Y$_6$Sb$_2$AsSe$_3$ in C2/m, monoclinic by r2SCAN+rVV10 => hyperbolic bandwidth 0.00 eV, average interband contribution to Im(ε) in the 800–2500 nm range 6.4